Compound; Case; Functional; Remark; Result
(0001) surface of β-Si3N4 covered by 6.0 NH2 and 6.0 NH per nm²; "reaction N-SiH2(NEt2)* + NH2 → N-SiH(NH2)(NEt2)* + H (ligand's substitution by a radical; following N-H* + SiH2(NEt2)2 → N-SiH2(NEt2)* + HNEt2; the grafted Si is bonded to one NH of the surface), surface cell area 1.50 nm²"; HSE06-D3(BJ)//r2SCAN+rVV10 with a CCSD(T) cluster correction; "not checked against measurements; an electron probably moves on adsorption; the surface has already gained unpaired spins"; adsorption energy before reaction (negative if bound) -0.39 eV
m-HfO2; hydrogen–vacancy defect pair (H(i)–Vac(Hf)), net spin moment: 0 μB for charge +1, 1 μB for charge 0, metastable defect configuration for charge 0; HSE06 + one-dimensional multiphonon theory; "a lower electronic state was found; the carrier changes its orbital on the way; one vibration describes it poorly; the host also self-traps holes; such values missed their lab check badly, and real capture can be far faster"; "σp(T = 300 K) for direct multiphonon capture of a hole at a defect of charge 0 2.4e-15 cm²; σp(T = 150 K) for direct multiphonon capture of a hole at a defect of charge 0 4.3e-16 cm²; hole capture coefficient Cp at 300 K by direct multiphonon capture, initial charge state 0 1.6e-08 cm³/s; thermal activation energy of σp near 300 K, hole capture by the defect in charge state 0 0.06 eV"